Simulation summary

a free-standing (111) film of 5 cation layers cut from rhombohedral (R3) HfO2, indexed on a 5.1 × 5.1 × 5.1 Å cell, bare, faces named by its polarization as cut | r²SCAN+rVV10 (remark: not checked against measurements; the film left that phase as it relaxed, and what it became depends on the search) | surface excess energy per unit area relative to the parent crystal, averaged over both sides: 1.257 J/m² | energy with respect to the bulk monoclinic (P21/c) phase: 534.8 meV per cation | vacuum level step across the film (positive-polarization side minus negative-polarization side): -2.26 eV
unsupported (011) nanosheet comprising 8 cationic layers of orthorhombic Pca21-Hf0.5Zr0.5O2, polar axis c, Hf and Zr in alternate planes, with 2 × (F⁻ added on the positive face and O replaced by F on the negative face) per 37 Å² cell, faces named by its polarization as cut | HSE06 on r²SCAN+rVV10 geometries (remark: not checked against measurements; the film left that phase as it relaxed, and what it became depends on the search) | area-normalized excess energy ΔE/2A (average of both faces, relative to the crystal and free HF and H2O at 0 K): 0.640 J/m² | E_rel w.r.t. bulk monoclinic P21/c, HF(g) and H2O(g) at 0 K: 253.7 meV per cation | vacuum level step across the film (positive-polarization side minus negative-polarization side): 0.00 eV
unsupported (011) nanosheet comprising 8 cationic layers of orthorhombic Pca21-ZrO2, polar axis c, with 1 × (O²⁻ added on the positive face and O²⁻ taken off on the negative face) per 38 Å² cell | LDA on r²SCAN+rVV10 geometries (remark: not checked against measurements; includes the effect of the field from its faces' net charge; it may have no barrier to the lower form; only metastable) | surface excess energy per unit area relative to the parent crystal, averaged over both sides: 1.844 J/m² | energy with respect to the bulk monoclinic (P21/c) phase: 584.3 meV per cation